compound  case  functional  remark  one-third of the trace of the ¹⁷O hyperfine tensor [MHz]  principal value of A(¹⁷O) with the smallest magnitude [MHz]  ¹⁷O hyperfine coupling A$_{yy}$ (intermediate-magnitude principal value) [MHz]  largest-magnitude principal value of the ¹⁷O hyperfine tensor [MHz]
a-InGaZnO$_{4}$ cooled at a rate of 270 × 10¹² K/s  O atom (neighbours Ga at 1.91 Å (which has 3 O), Zn at 1.99 Å (4 O), Zn at 2.06 Å (5 O), Zn at 2.12 Å (5 O); 2.01 Å from the defect) at an O vacancy (charge +1; the missing O was bonded to 2 In and 1 Ga; nearest metals Ga at 1.3 Å, In at 2.3 Å, In at 3.0 Å, Zn at 3.1 Å and Zn at 3.6 Å)  LAK on r2SCAN geometries  not checked against measurements; a learned potential made the glass; it may ionize in a larger cell; this form is never the stable one in HSE06  -73.0  -61.0  -61.0  -97.0